Computed values

Ba2SrO3 [P-3m1]; r2SCAN meta-GGA; a-axis lattice constant: 3.824 Å; unit-cell edge length c: 9.422 Å; density: 5.710 g/cc; avg. NN distance r_NN: 2.693 Å
cubic AlCaF₆ [Fm3̄m], uniaxial [111] strain of -0.75%; r2SCAN meta-GGA; a-axis lattice constant: 8.070 Å; density: 2.288 g/cc; avg. NN distance r_NN: 1.848 Å; shortest Ca–X distance (X in the first shell): 2.244 Å; distance from calcium to the furthest atom in its first coordination sphere: 2.244 Å; mean lateral strain ε_lat: 0.335 %
orthorhombic MnNbRuTi [Cmm2]; r2SCAN meta-GGA; a-axis lattice constant: 4.327 Å; lattice parameter b: 4.331 Å; unit-cell edge length c: 6.129 Å; density: 8.582 g/cc; avg. NN distance r_NN: 2.628 Å; Nb–neighbour distance averaged over the 14 closest atoms: 2.835 Å
MgNiCuZn [F-43m], at 10 GPa; r2SCAN meta-GGA; a-axis lattice constant: 5.777 Å; density: 7.302 g/cc; avg. NN distance r_NN: 2.501 Å; shortest Zn–X distance (X in the first shell): 2.501 Å; distance from zinc to the furthest atom in its first coordination sphere: 2.501 Å; dilatation ΔV/V: -7.078 %
triclinic Sc₂Se₃Te [P1], (010) biaxial strain, ε = -3%; r2SCAN meta-GGA; a-axis lattice constant: 6.537 Å; lattice parameter b: 6.942 Å; unit-cell edge length c: 7.370 Å; density: 4.979 g/cc; avg. NN distance r_NN: 2.616 Å; shortest Se–X distance (X in the first shell): 2.378 Å
tetragonal AlCuSe₄Sn [I4̄]; HSE06 hybrid DFT; a-axis lattice constant: 5.661 Å; unit-cell edge length c: 11.11 Å; density: 4.901 g/cc; avg. NN distance r_NN: 2.435 Å; shortest Al–X distance (X in the first shell): 2.406 Å; distance from aluminum to the furthest atom in its first coordination sphere: 2.406 Å
rhombohedral Au₂PdSn₄ [R3̄m], uniaxial [0001] strain of +3%; r2SCAN meta-GGA; a-axis lattice constant: 4.390 Å; unit-cell edge length c: 29.20 Å; density: 9.969 g/cc; avg. NN distance r_NN: 2.778 Å; shortest Pd–X distance (X in the first shell): 2.798 Å; distance from palladium to the furthest atom in its first coordination sphere: 2.803 Å
monoclinic IrSe₄Sn [C2/m]; r2SCAN+D3(BJ); a-axis lattice constant: 11.52 Å; lattice parameter b: 3.713 Å; unit-cell edge length c: 6.648 Å; density: 7.503 g/cc; avg. NN distance r_NN: 2.519 Å; lattice parameter β (conventional cell): 102.6 deg